MgCu2 (Fd-3m) was studied in revPBE+D3, where its longitudinal acoustic velocity (vL) equals 5.38 km s⁻¹, its shear wave velocity equals 2.84 km s⁻¹ and its Debye temperature TD equals 397 K. In experiments on it, the Debye temperature is 332 K (C15).